1. HfMgO3 (R32): DFT-PBE bulk modulus 148 GPa